DFT (r2SCAN) gives Mg2RhAg in P4/mmm a nearest-neighbour Mg–Rh distance of 2.68 Å and a nearest-neighbour Mg–Ag distance of 2.86 Å.
DFT (r2SCAN) predicts that hexagonal YMg$_{14}$Cu in P$\bar{6}$m2 has an interband part of Im ε(ω) at a photon energy of 3 eV of 5.9 and an interband part of Im ε(ω) at a photon energy of 5 eV of 1.3.
r2SCAN+rVV10 shifted to the HSE06 gap predicts that orthorhombic DyCl$_{3}$ in Cmcm has a refractive index n (λ → ∞) of 1.92, an electronic part of the relative permittivity (ε$_{el}$) of 3.68, a n(589 nm) of 1.95, a long-wavelength birefringence of 0.087, a birefringence at a wavelength of 589 nm of 0.094 and a V$_{d}$ of 38.
r2SCAN shifted to the HSE06 gap gives NdY3S6 in P21/m a refractive index n (λ → ∞) of 2.48, an electronic part of the relative permittivity (ε$_{el}$) of 6.14, a n(589 nm) of 2.65, a long-wavelength birefringence of 0.024, a birefringence at a wavelength of 589 nm of 0.035 and a direct absorption onset at α = 1 μm⁻¹ of 2.52 eV.